Calculated properties

crystal & symmetry & case & theory & remark & principal component of A(¹⁷O) with the smallest absolute value [MHz] & intermediate-magnitude principal value of the ¹⁷O hyperfine tensor [MHz] & oxygen-17 hyperfine interaction tensor eigenvalue farthest from zero [MHz] & core contribution to the ¹⁷O Fermi contact term [MHz] \\
\hline
monoclinic ZrO2 & - & Ta_Zr-O_i associate, charge 0, spin 1/2, about C1 symmetry, nucleus: O with 1 O at 2.03 Å and 3 Zr at 2.10 to 2.21 Å, 2.03 Å from the atom with the most spin & HSE06 & this charge is never the stable one & 14.9 & 15.7 & -187 & 58.9 \\
ordered Hf0.5Zr0.5O2 & Pc & Al_Zr-La_Hf associate, polar orthorhombic phase, Hf and Zr in alternate (001) planes, charge -1, spin 1/2, about C1 symmetry, nucleus: O with 1 Al at 1.88 Å, 1 Hf at 2.11 Å, 1 O at 2.11 Å and 1 La at 2.49 Å, with the most spin & HSE06 & this charge is never the stable one & 18.9 & 20.7 & -218 & 68.1 \\
m-HfO2 & - & Lu_Hf-Zr_Hf associate, charge 0, spin 1/2, about C1 symmetry, nucleus: O with 2 Hf at 2.11 to 2.21 Å and 1 Lu at 2.25 Å, with the most spin & HSE06 & - & 75.4 & 76.3 & -283 & 101 \\
alpha-Al2O3 & R-3c & vanadium-on-Al substitution, charge +1, spin 1/2, about C1 symmetry, nucleus: O with 3 Al at 1.87 to 2.00 Å and 1 V at 2.00 Å, 2.0 Å from the atom with the most spin & HSE06 & - & 2.19 & 3.68 & -6.70 & 0.77 \\
A-type La2O3 & - & N_O-N_O associate, charge +3, spin 1/2, on the O site with 4 La at a mean 2.39 Å and the O site with 4 La at a mean 2.39 Å, about Ci symmetry, nucleus: O with 4 La at 2.38 to 2.46 Å, 2.87 Å from the atom with the most spin, mean of 2 alike & HSE06 & - & -1.16 & -1.33 & -7.28 & 1.49 \\